First-principles data

elementary step CH3NC(CH3)NCH2* + * → CH3NC(CH3)NCH* + H* on Ru(10-11) by rev-vdW-DF2 -> C-H distance in the transition state (breaking bond) 1.56 Å, magnitude of the transition state's imaginary frequency (rigid slab) 841 cm-1, net Bader charge on the adsorbate in the transition state -0.67 e, zero-point correction to the forward barrier -0.10 eV
reaction Ir(EtCp)(CO)2* + O* → Ir(cyclo[C(CHCH3)CHCHCHCH])(CO)2* + OH* on Ir(111) by rev-vdW-DF2 -> C-H distance in the transition state (breaking bond) 1.39 Å, H-O distance in the transition state (forming bond) 1.23 Å, magnitude of the transition state's imaginary frequency (rigid slab) 1294 cm-1, net Bader charge on the adsorbate in the transition state -0.67 e, zero-point correction to the forward barrier -0.16 eV
bond-breaking step that turns adsorbed CH3CH2CH2CH into adsorbed CH3CH2CH2C plus hydrogen adatom on Al/Ir-terminated IrAl(110) by rev-vdW-DF2 -> C-H distance in the transition state (breaking bond) 1.42 Å, magnitude of the transition state's imaginary frequency (rigid slab) 274 cm-1, net Bader charge on the adsorbate in the transition state -0.76 e, zero-point correction to the forward barrier -0.13 eV
reaction Cu(acac)2* → Cu(CH3C(O)CHC(CH2)O)(acac)* + H* on Al-terminated θ-CuAl2(001) precovered with 2.7 C2H5 per nm², 1.83 nm² cell, acac: acetylacetonate by rev-vdW-DF2 (remark: the surface itself rearranges) -> C-H distance in the transition state (breaking bond) 1.63 Å, magnitude of the transition state's imaginary frequency (rigid slab) 1000 cm-1, net Bader charge on the adsorbate in the transition state -3.07 e, zero-point correction to the forward barrier -0.16 eV
CH2CH(CH)O* + O* → CH2CH(C)O* + OH* on Mo(321) by rev-vdW-DF2 -> C-H distance in the transition state (breaking bond) 1.59 Å, H-O distance in the transition state (forming bond) 1.25 Å, magnitude of the transition state's imaginary frequency (rigid slab) 1482 cm-1, net Bader charge on the adsorbate in the transition state -2.66 e, zero-point correction to the forward barrier -0.16 eV
the reaction cyclo[CCH(O)CHCHCHCH2]* + O* → cyclo[CCH(O)CHCHCHCH]* + OH* on Rh(211) by rev-vdW-DF2 -> C-H distance in the transition state (breaking bond) 1.30 Å, H-O distance in the transition state (forming bond) 1.41 Å, magnitude of the transition state's imaginary frequency (rigid slab) 1448 cm-1, net Bader charge on the adsorbate in the transition state -1.26 e, zero-point correction to the forward barrier -0.15 eV
H-elimination step cyclo[C(CCH3)CCHCHCH]* → cyclo[C(CCH2)CCHCHCH]* + H* on a NiAl(110) slab with Al/Ni termination by rev-vdW-DF2 -> C-H distance in the transition state (breaking bond) 1.68 Å, magnitude of the transition state's imaginary frequency (rigid slab) 803 cm-1, net Bader charge on the adsorbate in the transition state -2.04 e, zero-point correction to the forward barrier -0.15 eV
reaction EtCpH* → (EtCp)* + H* on Ru/Si-terminated CsCl-type RuSi(110), EtCpH: 1-ethylcyclopentadiene by rev-vdW-DF2 -> C-H distance in the transition state (breaking bond) 1.54 Å, magnitude of the transition state's imaginary frequency (rigid slab) 1080 cm-1, net Bader charge on the adsorbate in the transition state -0.27 e, zero-point correction to the forward barrier -0.22 eV
the reaction cyclo[C(O)CH2CH2CHCHCH2CH2CH]* + O* → cyclo[C(O)CH2CHCHCHCH2CH2CH]* + OH* on Cu(111) by rev-vdW-DF2 -> C-H distance in the transition state (breaking bond) 1.38 Å, H-O distance in the transition state (forming bond) 1.20 Å, magnitude of the transition state's imaginary frequency (rigid slab) 1173 cm-1, net Bader charge on the adsorbate in the transition state -1.25 e, zero-point correction to the forward barrier -0.16 eV